First-principles data

GaInO4Zn (R3m, No. 160), Mn_Ga defect, ordered supercell, q = 0, 4 unpaired spins by DFT (PBEsol) → distance between Mn and its 2 nearest O neighbours 1.91 angstrom, force constant k of the Mn–O stretch (2 nearest O atoms) 7.0 eV/Å², Mn–O distance (3rd to 5th nearest O atoms) 1.96 angstrom, Mn–O stretching force constant for the 3rd to 5th nearest O atoms 4.7 eV/Å²